1. Ge (Fd-3m) with C on 1.85% of the Ge sites (8.1×10²⁰ cm⁻³), periodic array of neutral dopants, at the undoped r2SCAN lattice: DFT (r2SCAN) (remark: not checked against measurements) calculated Eg(strained) − Eg(unstrained) for the dopant-induced lattice strain alone 0.066 eV
2. N-doped diamond (Fd-3m) with [N] = 1.4×10²¹ cm⁻³ (0.781 at.% on C sites), neutral impurities periodically arranged on sites of 3m symmetry, cell dimensions from r2SCAN for the undoped crystal: DFT (r2SCAN) (remark: not checked against measurements) calculated Eg(strained) − Eg(unstrained) for the dopant-induced lattice strain alone -0.005 eV
3. Ge (Fd-3m) with B on 0.781% of the Ge sites (3.4×10²⁰ cm⁻³), periodic array of neutral dopants, at the undoped r2SCAN lattice: DFT (r2SCAN) (remark: not checked against measurements) calculated Eg(strained) − Eg(unstrained) for the dopant-induced lattice strain alone 0.025 eV
4. Ge (Fd-3m) with P on 1.85% of the Ge sites (8.1×10²⁰ cm⁻³), periodic array of neutral dopants, at the undoped r2SCAN lattice: DFT (r2SCAN) (remark: not checked against measurements; rough, as the carriers share unlike valleys) calculated Eg(strained) − Eg(unstrained) for the dopant-induced lattice strain alone -0.006 eV